Simulation summary

formula, case, functional, remark, result
the reaction Ru(hfac)(CO)* → Ru(hfac)* + CO* on Ru(0001), hfac: hexafluoroacetylacetonate, harmonic transition-state theory on r2SCAN+rVV10//rev-vdW-DF2, the same calculation in rev-vdW-DF2 missed its lab check on barriers, log10 kf(200 °C) in s⁻¹ 9.8; log10 kf(300 °C) in s⁻¹ 10.2; log10 kf(400 °C) in s⁻¹ 10.5; log10 of the reverse reaction rate per site in s⁻¹ at unit coverages and 300 °C 9.9
reaction of MoF* with H* forming Mo* and HF* on Mo(321), -, harmonic transition-state theory on r2SCAN+rVV10//rev-vdW-DF2, the same calculation in rev-vdW-DF2 missed its lab check on barriers, log10 of the forward reaction rate per site in s⁻¹ at unit coverages and 200 °C -11.5; log10 of the forward reaction rate per site in s⁻¹ at unit coverages and 300 °C -7.2; log10 of the forward reaction rate per site in s⁻¹ at unit coverages and 400 °C -4.1; log10 of the reverse reaction rate per site in s⁻¹ at unit coverages and 300 °C 10.9
reaction Rh(EtCp)(CO)2* + H* → Rh(CO)2* + EtCpH* on Rh(111), EtCpH: 1-ethylcyclopentadiene, harmonic transition-state theory on r2SCAN+rVV10//rev-vdW-DF2, "the same calculation in rev-vdW-DF2 missed its lab check on barriers; the path may rise further; only an estimate, as no saddle converged; the slab's lower magnetic state isn't used", log10 of the forward reaction rate per site in s⁻¹ at unit coverages and 200 °C 1.1; log10 of the forward reaction rate per site in s⁻¹ at unit coverages and 300 °C 3.3; log10 of the forward reaction rate per site in s⁻¹ at unit coverages and 400 °C 4.7; log10 of the reverse reaction rate per site in s⁻¹ at unit coverages and 300 °C 2.4